First-principles data

Task: estimate the PET-OMat-S (machine-learned potential) result for a (11-20) slab of MnFe3Ni (space group R3m, no. 160) (4.8-Å-thick slab).
Answer: surface energy 2.52 J/m2